- the gas-phase dissociative electron attachment e⁻ + YOBr → YBr⁻ + O: CCSD(T)//ωB97X-D3(BJ) (remark: not checked against measurements) thermochemical threshold energy at 0 K 5.93 eV
- zinc blende ZnO with Na on 4.17% of the cation sites and Sc on 4.17% of the cation sites, stress-free, one quasi-random Zn44Na2Sc2O48 cell: LDA (remark: not checked against measurements) energy relative to the wurtzite phase 26.2 meV per formula unit
- Zr-doped monoclinic (P21/c) HfO2 with 25% of the cation sites substituted, the dopants filling adjacent cation planes in turn, normal to the polar phase's c axis, Hf24Zr8O64 periodic cell, no epitaxial constraint, relaxed lattice: r²SCAN+rVV10 density 9.097 g/cm³, effective polar phonon frequency 347 cm-1
- cross-layer V_S–Cl_S complex in freestanding single-layer 2H-MoS2: r²SCAN+rVV10+SOC (remark: such values missed their lab check) transition level above valence band (+1/0) 0.55 eV, transition level below conduction band (+1/0) 1.18 eV, transition level relative to the vacuum level (+1/0) -5.58 eV, transition level above valence band (0/-1) 1.60 eV, transition level below conduction band (0/-1) 0.13 eV, transition level relative to the vacuum level (0/-1) -4.53 eV
- (101)-oriented α-cristobalite SiO2 with 4.9 × 10¹⁴ surface Cl atoms/cm², surface Si atom (bonded to 3 O and Cl; 2.4 Å below the surface's top heavy atom; one of 4 alike): r²SCAN ΔSCF on r²SCAN+rVV10 geometries (remark: its lab check passed, but had no case like this) core-level Si 2p3/2 binding energy (from the vacuum level, calibrated to one measured line) 109.21 eV, core-level Si 2p3/2 binding-energy shift (relative to the substrate's own line) 0.17 eV, initial-state part of the Si 2p3/2 shift (relative to the substrate's own line) 0.24 eV, final-state (screening) part of the Si 2p3/2 shift (relative to the substrate's own line) -0.07 eV
- benzotriazole adsorbed on bare Co(0001), non-dissociative adsorption, θ = 1.19 nm⁻²: vdW-DF2 (remark: the same calculation in r2SCAN+rVV10 missed its lab check) adsorption energy (negative if bound) -0.93 eV
- α-GeSe, interstitial Zn (Zn_i), chemical potentials referenced to the elemental phases: HSE (remark: a lower state may be missing; not checked against measurements) formation energy with Fermi level in mid gap 0.91 eV, most stable charge with Fermi level in mid gap 2 e, formation energy with Fermi level at valence band top (charge +2) -0.45 eV, formation energy with Fermi level at valence band top (charge 0) 0.96 eV
- a-Si3N4 slab terminated by NH2 (4.3 nm⁻²) and NH (4.3 nm⁻²), dichlorodimethylsilane adsorbed, slab cell with a surface area of 1.16 nm²: r²SCAN+rVV10 (remark: one patch of a glass that a learned potential made; the slab has a lower form) shortest distance from the molecule's Si to the surface's N 1.84 Å, shortest distance from the molecule's Cl to the surface's H 2.40 Å, elongation of the molecule's most stretched Si-Cl bond on adsorption 15 %, net Bader charge of the adsorbed molecule -0.04 e
- non-crystalline Ga2O3, Ga atom (bonded to 4 O; 3.05 Å from the defect) at interstitial H (charge -1; as a hydroxyl; nearest metals Ga at 2.5 Å, Ga at 2.6 Å, Ga at 2.6 Å, Ga at 2.7 Å and Ga at 3.0 Å): r²SCAN (remark: not checked against measurements; a learned potential made the glass; metals trap two of the electrons, and in HSE06 such forms are almost never as stable as charge +1; without the cell's charged background, about 0.2 eV higher per unit of positive charge; with the core hole its sign may differ) initial-state Ga 1s binding-energy shift (relative to its element's mean in the defect-free film) -0.13 eV, initial-state Ga 1s binding-energy shift (relative to the same atom without the defect) -0.23 eV
- rutile TiO2 codoped with 4 Ga_Ti and 4 Sb_Ti per 8 f.u., lowest-energy arrangement identified, zero stress, space group P-421m: r²SCAN+rVV10 (remark: not checked against measurements) mean bond length of Ga 1.983 Å, shortest bond of Ga 1.969 Å, effective coordination number of Ga 6, largest displacement of Ga from its ideal site 0.04 Å, mean bond length of Sb 1.981 Å, shortest bond of Sb 1.950 Å
- c-In2O3, In vacancy defect (Vac_In), charge -2, spin 1/2, on the In site with 6 O at a mean 2.19 Å, about C1 symmetry, nucleus: O with 3 In at 2.20 to 2.28 Å, with the most spin: r²SCAN on HSE06 geometries (remark: this charge is never the stable one) quadrupole coupling eQVzz/h of ¹⁷O -11.5 MHz, net spin on the atom (in its Voronoi cell) 0.741 electrons
- HfO2/SiO2 on Si(001) (model 2), O atom (bonded to 2 Si at 1.59 to 1.63 Å with an angle of 147°; 3.0 Å into the amorphous SiO2 from the SiO2/HfO2 interface nearest the channel's lower face) in a stack: r²SCAN ΔSCF on HSE06 geometries (remark: atoms' shifts narrowly missed their lab check; one small model of the interface) core-level O 1s binding-energy shift (relative to the mean line inside the amorphous SiO2 on the channel's upper face) -0.11 eV
- gas-phase reaction Zr(N(CH3)2)3Cp → Zr(N(CH3)2)2Cp + N(CH3)2: a collision-limit estimate on ωB97M(2)//PBE0-D3(BJ) with Lindemann falloff (remark: not checked against measurements) log10 of an upper bound on the rate constant in s⁻¹ (300 °C, in 100 Pa of N2) -12.1
- 4H-SiC(0001) slab with one H atom bonded to each top-layer Si atom, surface Si atom (bonded to 3 C, and to Si of the adsorbate; 0.1 Å above the adsorbate-free surface's top heavy atom) beside the adsorbed product of the step Si-H* + SiMe3(NMe2) → Si-SiMe3* + HNMe2, coverage 1.02 × 10¹⁴ cm⁻²: r²SCAN ΔSCF on r²SCAN+rVV10 geometries (remark: its lab check passed, but had no case like this; the product may have lower forms) core-level Si 2p3/2 binding energy (from the vacuum level of the adsorbate-free surface, calibrated to one measured line) 105.35 eV, core-level Si 2p3/2 binding-energy shift (relative to the substrate's own line) -0.28 eV, initial-state part of the Si 2p3/2 shift (relative to the substrate's own line) -0.19 eV, final-state (screening) part of the Si 2p3/2 shift (relative to the substrate's own line) -0.09 eV
- wurtzite CoO(0001) with 5.7 bridging OH per nm² (a model of cobalt's native oxide), reaction OH* + BuSH → SBu* + H2O (BuSH = butanethiol), 1.40 nm² cell: HSE06-D3(BJ)//r²SCAN+rVV10 (remark: not checked against measurements) reaction energy (from the separated reactants to the adsorbed products) -1.29 eV, reaction energy (from the separated reactants to the separated products) -0.60 eV, desorption energy of the gaseous product 0.69 eV
- gaseous InMe2(SiH3), name: dimethyl(silyl)indium: ωB97X-D3(BJ) Hirshfeld charge on the In atom 0.51 e, Hirshfeld charge on each methyl ligand -0.19 e, Hirshfeld charge on the silyl ligand -0.13 e
- anatase TiO2 (space group I41/amd), B migration by the interstitial mechanism, path: the lowest for long-range travel, charge +3: r²SCAN (remark: not checked against measurements) lowest principal value of the saddle's elastic dipole less the ground state's orientation average (positive if it expands the crystal) 1.3 eV, middle principal value of the saddle's elastic dipole less the ground state's orientation average (positive if it expands the crystal) 3.9 eV, highest principal value of the saddle's elastic dipole less the ground state's orientation average (positive if it expands the crystal) 5.0 eV
- Rh3Si4 (space group Pnma): rev-vdW-DF2 shortest Rh-Rh distance 2.894 Å, shortest Rh-Si distance 2.329 Å, shortest Si-Si distance 2.596 Å
- monoclinic HfO2(001)/amorphous SiO2 stack, Hf atom (bonded to 6 O at 1.95 to 2.27 Å; 2.3 Å from the defect's centre; 1.4 Å into the monoclinic HfO2 from the interface) at an O vacancy (charge +2; 1.5 Å into the monoclinic HfO2 from the interface) in a stack: HSE06 ΔSCF (remark: atoms' shifts narrowly missed their lab check; one small model of the interface; the frozen core made Hf's shifts 21% too large in test molecules) core-level Hf 4f binding-energy shift (relative to the same atom without the defect) 0.91 eV
- zinc-blende AlP (space group F-43m), As on Al's site, neutral, 1e20 defects/cm³: HSE06 (partly with r²SCAN force constants) + T-matrix and Boltzmann transport (remark: the same calculation in r2SCAN missed its lab check; from a small supercell, whose images affect the defect strongly) lattice thermal conductivity at 200 K 47.6 W/(m K), lattice thermal conductivity at 400 K 29.8 W/(m K), lattice thermal conductivity at 600 K 22.0 W/(m K)
- bare GaAs(111)B-(2×2), reaction In(CH3)3(g) → In(CH3)2* + CH3* (dissociative adsorption) at two atoms of one trimer (bare As and bare As), lateral cell area of 1.66 nm²: rev-vdW-DF2//r²SCAN+rVV10 (remark: not checked against measurements) adsorption energy before reaction (negative if bound) -0.50 eV, reaction energy (from the separated reactants to the product, at the best site found) -0.98 eV
- dissociation of SeBr⁺ into Se and Br⁺ in the gas phase: ωB97M-V//ωB97X-D3(BJ) (remark: not checked against measurements) dissociation energy at 0 K 4.81 eV
- clean (110) surface of RuAl, N atom (bonded to 2 C and Si, and to Ru of the surface; one of 2 alike) of intact adsorbed SiH2(NMe2)2, coverage 1.00 × 10¹⁴ cm⁻²: RPBE ΔSCF on r²SCAN+rVV10 geometries (remark: its lab check passed, but had no case like this; at best metastable, as a reacted form is lower) core-level N 1s binding energy (from the Fermi level, calibrated to one measured line) 398.30 eV
- CH3CH* → CH2CH* + H* on the Si-terminated TaSi2(10-12) surface: rev-vdW-DF2 (remark: not checked against measurements) reaction energy (each species adsorbed separately) 0.01 eV
- single Ar atom on a freestanding h-BN monolayer with one N vacancy, the relaxed defect's two sides differ, and one is called the upper: rev-vdW-DF2 on r²SCAN+rVV10 geometries (remark: r2SCAN+rVV10 missed its lab check on the few such cases measured) adsorption energy (in its physisorption well on the upper side, negative if bound) -0.100 eV
- rutile TiO2 codoped with 1 Ga_Ti and 1 Ta_Ti per 16 f.u., lowest arrangement found, stress-free, space group Fmmm, the ideal rutile cell's axes a ≤ b: LDA (remark: the same calculation in PBEsol on the r2SCAN+rVV10 structure missed its lab check) optical permittivity along a 7.06, optical permittivity along b 7.06, optical permittivity along c 8.34
- the reaction TiBr4* + Al* → TiBr3* + AlBr* on Al-terminated Al3Ti(110): harmonic transition-state theory on optB88-vdW//rev-vdW-DF2 (remark: the same calculation in rev-vdW-DF2 missed its lab check on barriers; the program warned about an electronic state) log10 of the forward rate constant in s⁻¹ (200 °C, per site at unit coverages) 7.5, log10 of the forward rate constant in s⁻¹ (300 °C, per site at unit coverages) 8.5, log10 of the forward rate constant in s⁻¹ (400 °C, per site at unit coverages) 9.2, log10 of the backward rate constant in s⁻¹ (300 °C, per site at unit coverages) 7.3
- pre-reactive complex in the gas-phase reaction of WCl5 with SiH(NH2)3 to give WHCl4 and SiCl(NH2)3, doublet; second reactant: a molecular model of a hydride on nitride; surface modeled: silicon nitride: r²SCAN-D4//ωB97X-D3(BJ) (remark: not checked against measurements; strong spin-orbit coupling is left out) enthalpy at 298 K relative to the separated reactants -112.3 kJ/mol
- CH3CH(CH)CH3(a) → CH3CH(C)CH3(a) + H(a) on CoAl(110)-Al/Co: harmonic transition-state theory on RPBE//rev-vdW-DF2 log10 of the forward rate constant in s⁻¹ (200 °C) 12.9, log10 of the forward rate constant in s⁻¹ (300 °C) 12.9, log10 of the forward rate constant in s⁻¹ (400 °C) 12.9, log10 of the backward rate constant in s⁻¹ (300 °C, per site at unit coverages) 6.1
- Ge_In with added H near the a-HfO2/a-In2O3 interface, 3.1 Å into the a-In2O3 from interface 1: HSE (remark: one site in one model; includes a wider rearrangement of the stack; not checked against measurements) binding energy (positive if bound) relative to interstitial H 4.9 Å into the amorphous In2O3 (Fermi level at the VBM of amorphous In2O3) -0.32 eV, binding energy (positive if bound) relative to interstitial H 4.9 Å into the amorphous In2O3 (Fermi level at mid-gap of amorphous In2O3) -0.32 eV, binding energy (positive if bound) relative to interstitial H 4.9 Å into the amorphous In2O3 (Fermi level at the CBM of amorphous In2O3) -0.34 eV
- first intermediate in the aqueous cleavage of the P-O bond of PO(OH)2-OSi(OH)3 (a cluster model of phosphosilicate glass) by water, 3 further explicit waters, in pure water, associative path; at this point: adduct: ωB97M-V/SMD//B3LYP-D4 P-O Wiberg bond order (bond to the leaving group) 0.49, intrinsic atomic orbital charge on the central P 2.20 e, intrinsic atomic orbital charge on the leaving O -1.03 e
- the gas-phase ligand exchange Ga(C2H5)3 + BH3 → GaH(C2H5)2 + BH2CH2CH3: CCSD(T)//ωB97X-D3(BJ) (remark: not checked against measurements) reaction enthalpy at 298 K -20.6 kJ/mol